DFT results

Formula, Space group, Case, Functional, Remark, Result
zinc oxide ZnO, "P6₃mc, no. 186", "wurtzite phase, under uniaxial tensile stress in the [101̄1] direction", r²SCAN, -, "minimum phonon frequency over q-points commensurate with a small supercell at a tensile strain of 18.8% (excluding acoustic modes at Γ, imaginary given as negative) 1.15 THz"
scandium nitride ScN, "Fm3̄m, no. 225", "stretched along [110], otherwise unconstrained", r²SCAN, -, "minimum phonon frequency over q-points commensurate with a small supercell at a tensile strain of 5% (excluding acoustic modes at Γ, imaginary given as negative) 4.33 THz"
titanium aluminum carbide Ti₂AlC, "P6₃/mmc, no. 194", "MAX phase, tensile loading along [101̄0] under uniaxial-stress conditions", r²SCAN, past the first instability in r2SCAN, "minimum phonon frequency over q-points commensurate with a small supercell at a tensile strain of 15% (excluding acoustic modes at Γ, imaginary given as negative) -1.47 THz; minimum phonon frequency over q-points commensurate with a small supercell at a tensile strain of 17.5% (excluding acoustic modes at Γ, imaginary given as negative) -2.17 THz"
tungsten carbide WC, "P6̄m2, no. 187", "WC-type phase, biaxial tension in (101̄0), εxx = εyy, σzz = 0, z normal to the plane", r²SCAN, past the first instability in r2SCAN, "lowest vibrational frequency of a small supercell biaxially strained by 12% (rigid translations removed, imaginary shown as negative) 2.93 THz; lowest vibrational frequency of a small supercell biaxially strained by 14% (rigid translations removed, imaginary shown as negative) -4.02 THz"
SiC, "F4̄3m, no. 216", "stretched along [100] with all other stress components relaxed to a constant 4 GPa hydrostatic pressure, stress and strain in excess of their hydrostatic values", r²SCAN, -, "minimum phonon frequency over q-points commensurate with a small supercell at a tensile strain of 30% (excluding acoustic modes at Γ, imaginary given as negative) 5.70 THz"
iridium oxide IrO₂, "P4₂/mnm, no. 136", "rutile structure, shear on the (110) plane in the [001] direction, remaining stresses relaxed to zero", r²SCAN, -, "minimum phonon frequency over q-points commensurate with a small supercell at a shear strain of 21% (excluding acoustic modes at Γ, imaginary given as negative) 2.66 THz; minimum phonon frequency over q-points commensurate with a small supercell at a shear strain of 28% (excluding acoustic modes at Γ, imaginary given as negative) 2.51 THz"
aluminum antimonide AlSb, "F4̄3m, no. 216", "shear plane (111), shear direction [112̄], remaining stresses zero", r²SCAN, -, "minimum phonon frequency over q-points commensurate with a small supercell at a shear strain of 28% (excluding acoustic modes at Γ, imaginary given as negative) 1.58 THz"
Ni, "Fm3̄m, no. 225", "shear plane (110), shear direction [001], remaining stresses zero", GGA-PBEsol, past the first instability in PBEsol, "minimum phonon frequency over q-points commensurate with a small supercell at a shear strain of 17.5% (excluding acoustic modes at Γ, imaginary given as negative) 0.88 THz; minimum phonon frequency over q-points commensurate with a small supercell at a shear strain of 21% (excluding acoustic modes at Γ, imaginary given as negative) -1.95 THz; minimum phonon frequency over q-points commensurate with a small supercell at a shear strain of 24.5% (excluding acoustic modes at Γ, imaginary given as negative) -3.43 THz; minimum phonon frequency over q-points commensurate with a small supercell at a shear strain of 28% (excluding acoustic modes at Γ, imaginary given as negative) -4.41 THz"
LiNbO3, R3c, "LiNbO3-type structure, in biaxial tension in (11-20), equal strains in the plane, free along its normal", r²SCAN, past the first instability in r2SCAN, "lowest vibrational frequency of a small supercell biaxially strained by 8% (rigid translations removed, imaginary shown as negative) 2.44 THz; lowest vibrational frequency of a small supercell biaxially strained by 12% (rigid translations removed, imaginary shown as negative) 1.11 THz"
AuSn intermetallic, "P6₃/mmc, no. 194", "NiAs-type, (0001)[21̄1̄0] shear, other stress components relaxed", r²SCAN, -, "minimum phonon frequency over q-points commensurate with a small supercell at a shear strain of 14% (excluding acoustic modes at Γ, imaginary given as negative) 0.82 THz"
CoAl intermetallic, "Pm3̄m, no. 221", "stretched along [100] with all other stress components relaxed to a constant 4 GPa hydrostatic pressure, stress and strain in excess of their hydrostatic values", r²SCAN, "run without spin, though a magnetic state lies lower at the highest stress", "minimum phonon frequency over q-points commensurate with a small supercell at a tensile strain of 22.5% (excluding acoustic modes at Γ, imaginary given as negative) 1.73 THz"
MgF2, P42/mnm, "rutile-type structure, in shear on (001) along [010], other stresses relaxed", r²SCAN, -, "minimum phonon frequency over q-points commensurate with a small supercell at a shear strain of 33.2% (excluding acoustic modes at Γ, imaginary given as negative) 3.39 THz"
PtAl₂ intermetallic, "Fm3̄m, no. 225", "fluorite-type, (001)[110] shear at a fixed pressure of 4 GPa, other stresses relaxed, stresses and strains counted from the 4 GPa hydrostatic state", r²SCAN, past the first instability in r2SCAN, "minimum phonon frequency over q-points commensurate with a small supercell at a shear strain of 10.5% (excluding acoustic modes at Γ, imaginary given as negative) -0.79 THz; minimum phonon frequency over q-points commensurate with a small supercell at a shear strain of 14% (excluding acoustic modes at Γ, imaginary given as negative) -1.54 THz; minimum phonon frequency over q-points commensurate with a small supercell at a shear strain of 21% (excluding acoustic modes at Γ, imaginary given as negative) -2.34 THz; minimum phonon frequency over q-points commensurate with a small supercell at a shear strain of 35% (excluding acoustic modes at Γ, imaginary given as negative) -3.00 THz"
Rh, "Fm3̄m, no. 225", "shear plane (001), shear direction [110], remaining stresses zero", r²SCAN, -, "minimum phonon frequency over q-points commensurate with a small supercell at a shear strain of 10.5% (excluding acoustic modes at Γ, imaginary given as negative) 1.43 THz"
NiGe, Pnma, "MnP-type structure, axes b < a < c, in tension along [001], other stresses relaxed", r²SCAN, -, "minimum phonon frequency over q-points commensurate with a small supercell at a tensile strain of 8.1% (excluding acoustic modes at Γ, imaginary given as negative) 0.51 THz"
indium antimonide InSb, "F4̄3m, no. 216", "shear plane (111), shear direction [11̄0], remaining stresses zero", r²SCAN, -, "minimum phonon frequency over q-points commensurate with a small supercell at a shear strain of 24.5% (excluding acoustic modes at Γ, imaginary given as negative) 0.95 THz"